r2SCAN+rVV10 gives an Au substitutional on As in arsenic selenide (As2Se3) [C2/m, monoclinic] (on the 4i site with 3 Se neighbours at a mean 2.47 Å) a Bader charge on Au for defect charge state q = +2 of 0.19 e, a Bader charge on Au for defect charge state q = 0 of 0.16 e and a Bader charge on Au for defect charge state q = -2 of -0.02 e.